formula; symmetry; functional; remark; magnetic moment [Bohr magnetons per atom]
BaIn2Te4; Cccm, no. 66; HSE06+D3; -; 0.00
Zn2GeTe4; I-4, no. 82; HSE06; -; 0.00
MgB7 (magnesium heptaboride); Imma, no. 74; HSE06; -; 0.00
Sm2(CN2)3; R-3c, no. 167; r2SCAN; 4f moments left out; 0.00
La7Ag8IrO16; R-3m, no. 166; B3LYP; -; 0.00
MgCoNi; Amm2, no. 38; r2SCAN; -; 0.68
ZnFeSi2O6; C2/c; r²SCAN+rVV10; the magnetic order is undecided; 0.40
PtSi2; Fm-3m, no. 225; r2SCAN; -; 0.00